Calculated properties

Crystal & Case & Theory & Remark & Mo 3d5/2 BE (vs. EF, one-point calibration to experiment) [eV] & Mo 3d5/2 CLS relative to the substrate component [eV] & Initial-state term of ΔEB(Mo 3d5/2) relative to the substrate line [eV] & ΔBE_final(Mo 3d5/2) vs. substrate peak [eV] \\
\hline
adsorbate-free Mo(110) & surface Mo atom (bonded to 10 Mo, and to N of the adsorbate; 0.1 Å above the adsorbate-free surface's top heavy atom) beside intact adsorbed NF3, coverage 0.89 per nm² & r2SCAN ΔSCF on r2SCAN+rVV10 geometries & its lab check passed, but had no case like this; at best metastable, as a reacted form is lower & 227.69 & -0.21 & -0.08 & -0.13 \\